Computed values

With r2SCAN+rVV10 shifted to the HSE06 gap, we obtain for monoclinic C₁₇H₁₆O₂ (P2₁, no. 4) a refractive index at long wavelengths of 1.78, an electronic permittivity of 3.16, a refractive index at 589 nm of 1.83, a birefringence at long wavelengths of 0.131, a birefringence at 589 nm of 0.144 and a Abbe number of 22.
Calculations on Ba2SrUO6 (P21/c) with r2SCAN shifted to the HSE06 gap yield a refractive index at long wavelengths of 1.93, an electronic permittivity of 3.71, a refractive index at 589 nm of 1.96, a birefringence at long wavelengths of 0.017, a birefringence at 589 nm of 0.018 and a Abbe number of 36.
Calculations on rhombohedral Cs₄CeY₃Se₈ (R3̄m, no. 166) with r2SCAN+rVV10 shifted to the HSE06 gap yield a refractive index at long wavelengths of 2.09, an electronic permittivity of 4.39, a refractive index at 589 nm of 2.16, a birefringence at long wavelengths of 0.053, a birefringence at 589 nm of 0.064 and an onset of direct absorption at 1 per μm of 4.68 eV.
Calculations on tetragonal Rb₂PaI₂Br₄ (I4/mmm, no. 139) with r2SCAN+rVV10 shifted to the HSE06 gap yield a refractive index at long wavelengths of 1.78, an electronic permittivity of 3.16, a refractive index at 589 nm of 1.81, a birefringence at long wavelengths of 0.030, a birefringence at 589 nm of 0.035 and a Abbe number of 34.
Calculations on rhombohedral MgPdO₃ (R3c, no. 161) with r2SCAN shifted to the HSE06 gap yield a refractive index at long wavelengths of 2.92, an electronic permittivity of 8.53, a refractive index at 589 nm of 3.42, a birefringence at long wavelengths of 0.108, a birefringence at 589 nm of 0.140 and an onset of direct absorption at 1 per μm of 2.31 eV.
Calculations on monoclinic Ca₂FeNbO₆ (P2₁/c, no. 14) with r2SCAN+U shifted to the HSE06 gap yield a refractive index at long wavelengths of 2.17, an electronic permittivity of 4.69, a refractive index at 589 nm of 2.25, a birefringence at long wavelengths of 0.013, a birefringence at 589 nm of 0.015 and a Abbe number of 19.
With r2SCAN shifted to the HSE06 gap, we obtain for hexagonal neodymium hydroxide (P6₃/m, no. 176) a refractive index at long wavelengths of 1.74, an electronic permittivity of 3.03, a refractive index at 589 nm of 1.76, a birefringence at long wavelengths of 0.022, a birefringence at 589 nm of 0.026 and a Abbe number of 56.
With r2SCAN shifted to the HSE06 gap, we obtain for X2-Er2SiO5 (C2/c) a refractive index at long wavelengths of 1.78, an electronic permittivity of 3.15, a refractive index at 589 nm of 1.79, a birefringence at long wavelengths of 0.023, a birefringence at 589 nm of 0.025 and a Abbe number of 60. Measurements on it find a refractive index of 1.825 (at 589 nm, greatest principal value).
Calculations on Cs2CdCrS4 (Fddd) with r2SCAN+rVV10 shifted to the HSE06 gap yield a refractive index at long wavelengths of 2.11, an electronic permittivity of 4.45, a refractive index at 589 nm of 2.30, a birefringence at long wavelengths of 0.115, a birefringence at 589 nm of 0.093 and an onset of direct absorption at 1 per μm of 2.38 eV.
Calculations on orthorhombic Al₂MoO₄(SeO₃)₂ (Pnma, no. 62) with r2SCAN shifted to the HSE06 gap yield a refractive index at long wavelengths of 1.92, an electronic permittivity of 3.67, a refractive index at 589 nm of 1.95, a birefringence at long wavelengths of 0.159, a birefringence at 589 nm of 0.173 and a Abbe number of 33.
Calculations on monoclinic K₂CrPu₃O₁₂ (C2/m, no. 12) with r2SCAN shifted to the HSE06 gap yield a refractive index at long wavelengths of 2.35, an electronic permittivity of 5.53, a refractive index at 589 nm of 2.95, a birefringence at long wavelengths of 0.142, a birefringence at 589 nm of 0.478 and an onset of direct absorption at 1 per μm of 2.08 eV.
With r2SCAN shifted to the HSE06 gap + SOC, we obtain for BiCuP2Se6 (P-31c) a refractive index at long wavelengths of 3.26, an electronic permittivity of 10.7, a refractive index at 589 nm of 3.43, a birefringence at long wavelengths of 0.673, a birefringence at 589 nm of 0.798 and an onset of direct absorption at 1 per μm of 1.54 eV.
Calculations on trigonal Na₂AcIrH₈ (P3̄m1, no. 164) with r2SCAN shifted to the HSE06 gap yield a refractive index at long wavelengths of 2.06, an electronic permittivity of 4.26, a refractive index at 589 nm of 2.15, a birefringence at long wavelengths of 0.078, a birefringence at 589 nm of 0.074 and a Abbe number of 17.
With r2SCAN+rVV10 shifted to the HSE06 gap, we obtain for trigonal FrRb₂H₃ (P3̄m1, no. 164) a refractive index at long wavelengths of 1.69, an electronic permittivity of 2.87, a refractive index at 589 nm of 1.76, a birefringence at long wavelengths of 0.003, a birefringence at 589 nm of 0.006 and a Abbe number of 14.
Calculations on NaMgAs (P4/nmm) with r2SCAN shifted to the HSE06 gap yield a refractive index at long wavelengths of 2.67, an electronic permittivity of 7.15, a refractive index at 589 nm of 3.06, a birefringence at long wavelengths of 0.067, a birefringence at 589 nm of 0.066 and an onset of direct absorption at 1 per μm of 1.82 eV.
With r2SCAN shifted to the HSE06 gap, we obtain for cubic Cs₂NaTlF₆ (Fm3̄m, no. 225) a refractive index at long wavelengths of 1.55, an electronic permittivity of 2.40, a refractive index at 589 nm of 1.56, a Abbe number of 59, an onset of direct absorption at 1 per μm of 6.05 eV and a calculated onset above band gap of 0.39 eV.